Nb substituting for one Si atom at a depth of 1.5 Å in Si-terminated IrSi(011) (axes b < a < c) was studied in r²SCAN+rVV10 on rescaled rev-vdW-DF2 geometries (remark: the same calculation in rev-vdW-DF2 missed its lab check on pure metals; a whole plane shifted sideways, so it may depend on the slab's size; reference state: a whole plane shifted sideways, so it may depend on the slab's size), where its segregation energy (from the like site 4.5 Å deep, negative if this site is favored) equals 0.11 eV.